Computed values

## α-CsCl (space group Pm-3m)
a fit to the RPA's screening (on r2SCAN's bands) results
reciprocal screening length: 1.27 Å⁻¹

## NaAlH4 (space group I41/a)
a fit to the RPA's screening (on r2SCAN's bands) results
reciprocal screening length: 1.15 Å⁻¹

## O6Pb2TeZn (space group R-3)
a fit to the RPA's screening (on r2SCAN's bands) results
reciprocal screening length: 1.41 Å⁻¹